| Crystal | Case | Theory | Mean Z* of N normal to the c axis [e] | Mean Z*33 of N (3 ∥ c) [e] |
|---|---|---|---|---|
| wurtzite AlN with 25% Be and 25% Sn on the cation sublattice | stress-free, one quasi-random Al24Be12Sn12N48 cell | r2SCAN+rVV10 | -2.55 | -2.74 |
| wurtzite AlN with Zn on 4.17% of the cation sites and Ti on 4.17% of the cation sites | stress-free, one quasi-random Al44Zn2Ti2N48 cell | r2SCAN+rVV10 | -2.56 | -2.73 |